First-principles data

Formula & Space group & System & Functional & Remark & Result \\
\hline
Ti4Ni2O & Fd-3m & - & r2SCAN0 & - & ΔHf -1.12 eV atom⁻¹ \\
BaCaSi & Pnma & conduction electrons & r2SCAN+SOC & The undoped crystal's own electrons and holes change the coefficient by 10 μV/K or more up to 10¹⁸ per cm³ at 600 K and up to 10¹⁹ at 900 K, and the second set's often at heavier doping and lower temperature too. Those values hang on the gap, and on giving electrons and holes the same relaxation time. r2SCAN usually makes a gap too narrow. HSE06 gives these bands a gap of 0.68 eV & max. power factor/τ (Seebeck magnitude ≥ 100 μV/K, T = 300 K) 2.5 ×10¹⁰ W/(m K² s) \\
Zr4IrCu & P4/mmm & - & DFT-r2SCAN & - & EFG Vzz (Ir) -10.1 ×10²¹ V/m²; η of the EFG at Ir 0.00; absolute value of eQV_zz/h at the iridium nucleus 199 MHz; highest nuclear quadrupole resonance frequency of iridium 99.5 MHz \\
Sr2ZrIrO6 & P21/c & 193Ir Mössbauer spectrum & DFT-r2SCAN & - & quadrupolar splitting for Ir -0.31 mm/s; EFG Vzz (Ir) -1.77 ×10²¹ V/m²; η of the EFG at Ir 0.93 \\
Sr2RhN & P4/mmm & - & r2SCAN+rVV10 & - & total DOS at the Fermi energy 0.46 per eV per atom; Sommerfeld constant without mass enhancement 4.32 mJ/(mol K²) \\
Zn3Se2S & Cc & - & DFT-r2SCAN & - & square root of the a-axis mean-square displacement of Zn at 298 K 0.108 Å; r.m.s. amplitude of vibration of zinc parallel to the b axis at 298 K 0.107 Å; rms vibrational amplitude of zinc in the c direction at 298 K 0.108 Å; square root of the a-axis mean-square displacement of Se at 298 K 0.093 Å; r.m.s. amplitude of vibration of selenium parallel to the b axis at 298 K 0.092 Å; rms vibrational amplitude of selenium in the c direction at 298 K 0.093 Å \\
Ca2Zr3O8 & C2/m & substitutional vanadium on the zirconium site, Wyckoff position 4h (0, 0.26, 0.5) & r2SCAN with HSE06 band edges & - & photoluminescence linewidth at room temperature for recombination of a valence-band hole with the defect in charge state 0 0.69 eV \\
MgVNi14 & P4/mmm & - & r2SCAN+SOC & - & anisotropy constant K 0.39 MJ/m³; magnetocrystalline anisotropy (MCA) 0.032 meV per magnetic atom; magnetocrystalline anisotropy field μ₀H_A 2.0 T; magnetic hardness parameter 1.46; upper limit of the energy product 46 kJ/m³ \\
YVO3 & P21/c & - & r2SCAN+U & - & net magnetization 0.00 Bohr magnetons per atom \\
TiCo2Pd & P4/mmm & - & r2SCAN+SOC & - & Ti orbital moment for magnetization along the c axis -0.002 Bohr magnetons; Pd orbital moment for magnetization along the a axis 0.002 Bohr magnetons \\
B1 lutetium nitride & - & - & HSE06+SOC & - & Seebeck coefficient at zero doping and 600 K with 1/τ(E) ∝ DOS(E) -445 μV/K; Seebeck coefficient at zero doping and 900 K with 1/τ(E) ∝ DOS(E) -341 μV/K \\
BaCaMgAu2 & I-4m2 & - & DFT-r2SCAN & - & EFG Vzz (Au) 25.8 ×10²¹ V/m²; η of the EFG at Au 0.62; absolute value of eQV_zz/h at the gold nucleus 341 MHz; highest nuclear quadrupole resonance frequency of gold 181 MHz \\
Cs2AgF6 & I4/mmm & - & DFT-r2SCAN & - & calculated band-gap energy 0.66 eV \\
Ca5P3 & Pnma & - & r2SCAN+rVV10 & - & distance between the nearest calcium and phosphorus atoms 2.77 Å \\
BaPdIrO6 & P312 & - & DFT-r2SCAN & - & EFG Vzz (Ir) 10.6 ×10²¹ V/m²; η of the EFG at Ir 0.00 \\
Ir2HfAl & I4/mmm & - & DFT-r2SCAN & - & EFG Vzz (Ir) 10.4 ×10²¹ V/m²; η of the EFG at Ir 0.00; absolute value of eQV_zz/h at the iridium nucleus 206 MHz; highest nuclear quadrupole resonance frequency of iridium 103 MHz; EFG Vzz (Hf) -1.97 ×10²¹ V/m² \\